DFT results

vdW-DF-cx run on rhombohedral SrAsH (space group R3m, no. 160) finished: volume = 21.8 Å³/atom
r2SCAN run on orthorhombic V₆Cu₃Ag (space group Amm2, no. 38), biaxially strained by -1% in the (100) plane finished: volume = 13.0 Å³/atom
rVV10 run on tetragonal V₅WFe₄ (space group P4/mmm, no. 123) finished: volume = 12.7 Å³/atom
PET-MAD-S 1.6+D3(BJ) (machine-learned potential) run on rhombohedral Be₂Zn₃S₅ (space group R3m, no. 160) finished: volume = 17.2 Å³/atom